gas-phase dissociative electron attachment e⁻ + MoMe2 → MoMe + CH3⁻ by B2GP-PLYP-D3(BJ)//ωB97X-D3(BJ) (remark: not checked against measurements) → thermochemical threshold energy at 0 K 2.37 eV
gas-phase dissociative ionization e⁻ + B(NMe2) → B⁺ + NMe2 + 2 e⁻ by r²SCAN-D4//ωB97X-D3(BJ) (remark: not checked against measurements) → thermochemical threshold energy at 0 K 13.73 eV
the gas-phase dissociative electron attachment e⁻ + MnMe(CO) → MnMe⁻ + CO by r²SCAN-D4//ωB97X-D3(BJ) (remark: not checked against measurements; a structure keeps a stray imaginary mode) → thermochemical threshold energy at 0 K 0.42 eV
gas-phase electron-impact dissociative ionization e + SiH2Cl → SiHCl⁺ + H + 2e by ωB97M-V//ωB97X-D3(BJ) (remark: not checked against measurements) → thermochemical threshold energy at 0 K 11.50 eV
the gas-phase dissociative electron attachment e⁻ + Ru(allyl)Br(CO)2 → Ru(allyl)(CO)2 + Br⁻ by B2GP-PLYP-D3(BJ)//ωB97X-D3(BJ) (remark: not checked against measurements) → thermochemical threshold energy at 0 K -0.54 eV
gas-phase dissociative electron attachment e⁻ + AsCl2(NEt2) → AsCl2 + NEt2⁻ by ωB97M-V//ωB97X-D3(BJ) (remark: not checked against measurements) → thermochemical threshold energy at 0 K 1.86 eV
gas-phase ion-pair formation e⁻ + AlF3(thf) → AlF2(thf)⁺ + F⁻ + e⁻, thf: tetrahydrofuran by r²SCAN-D4//ωB97X-D3(BJ) (remark: not checked against measurements) → thermochemical threshold energy at 0 K 9.59 eV
process CFBr2I(g) + e⁻ → CBr2I(g) + F⁺(g) + 2e⁻ by ωB97M-V//ωB97X-D3(BJ) → thermochemical threshold energy at 0 K 21.85 eV
gas-phase dissociative electron attachment e⁻ + SiH3CH2SiH2Me → SiH3CH2SiHCH3 + H⁻, parent molecule: 1,3-disilabutane by B2GP-PLYP-D3(BJ)//ωB97X-D3(BJ) (remark: not checked against measurements) → thermochemical threshold energy at 0 K 3.33 eV
electron-impact fragmentation of MoO2HCl gas into a rearranged MoO2H⁺ cation and the atomic anion Cl⁻ by CCSD(T)//ωB97X-D3(BJ) (remark: not checked against measurements; some of this molecule's thresholds have a large triples correction) → thermochemical threshold energy at 0 K 9.16 eV
dissociative attachment process e + C3F3 → F⁻ + CFCCF in the gas phase, parent molecule: trifluoropropargyl radical by r²SCAN-D4//ωB97X-D3(BJ) (remark: not checked against measurements; a ground state's spin is unsure) → thermochemical threshold energy at 0 K 1.79 eV
gas-phase dissociative ionization e⁻ + TiCl3(SMe) → TiCl2(SMe)⁺ (rearranged) + Cl + 2 e⁻ by ωB97M-V//ωB97X-D3(BJ) (remark: not checked against measurements) → thermochemical threshold energy at 0 K 12.14 eV
the gas-phase dissociative electron attachment e⁻ + Ga(SH) → Ga⁻ + SH by ωB97M-V//ωB97X-D3(BJ) (remark: not checked against measurements; an atom's spin-orbit lowering may be too small) → thermochemical threshold energy at 0 K 3.36 eV
F atom elimination from CH3CF2CH3 upon gas-phase electron capture to leave the CH3CFCH3⁻ anion, parent molecule: 2,2-difluoropropane by B2GP-PLYP-D3(BJ)//ωB97X-D3(BJ) (remark: not checked against measurements) → thermochemical threshold energy at 0 K 5.04 eV
gas-phase electron-impact dissociative ionization e + ZrClBr → ZrBr⁺ + Cl + 2e by PBE0-D3(BJ)//ωB97X-D3(BJ) (remark: not checked against measurements) → thermochemical threshold energy at 0 K 11.83 eV
gas-phase RhH⁺ production via e⁻ + RhH(PF3) → RhH⁺ + PF3 + 2e⁻ by CCSD(T)//ωB97X-D3(BJ) (remark: not checked against measurements) → thermochemical threshold energy at 0 K 10.63 eV
gas-phase dissociative electron attachment e⁻ + IrCp(C2H4)(CO) → IrCp(CO)⁻ + C2H4 by B2GP-PLYP-D3(BJ)//ωB97X-D3(BJ) (remark: not checked against measurements) → thermochemical threshold energy at 0 K 1.07 eV
gas-phase dissociative electron attachment e⁻ + nPrCHO → CH2CH2CHO⁻ + CH3, parent molecule: butanal by CCSD(T)//ωB97X-D3(BJ) (remark: not checked against measurements) → thermochemical threshold energy at 0 K 3.10 eV
dissociative attachment process e + TiCl2I → Cl⁻ + TiClI in the gas phase by ωB97M-V//ωB97X-D3(BJ) (remark: not checked against measurements) → thermochemical threshold energy at 0 K 0.71 eV
process SiClBr2I(g) + e⁻ → SiClBrI(g) + Br⁺(g) + 2e⁻ by r²SCAN-D4//ωB97X-D3(BJ) (remark: not checked against measurements) → thermochemical threshold energy at 0 K 15.45 eV
gas-phase dissociative ionization e⁻ + MgHEt → MgEt⁺ + H + 2 e⁻ by B2GP-PLYP-D3(BJ)//ωB97X-D3(BJ) (remark: not checked against measurements) → thermochemical threshold energy at 0 K 9.21 eV
process IrOBr(g) + e⁻ → IrBr(g) + O⁺(g) + 2e⁻ by ωB97M-V//ωB97X-D3(BJ) (remark: not checked against measurements) → thermochemical threshold energy at 0 K 18.59 eV
the gas-phase dissociative ionization e⁻ + WHCl5 → WCl5⁺ + H + 2 e⁻ by PBE0-D3(BJ)//ωB97X-D3(BJ) (remark: not checked against measurements) → thermochemical threshold energy at 0 K 9.85 eV
the gas-phase dissociative ionization e⁻ + NbH → Nb + H⁺ + 2 e⁻ by r²SCAN-D4//ωB97X-D3(BJ) (remark: not checked against measurements) → thermochemical threshold energy at 0 K 16.21 eV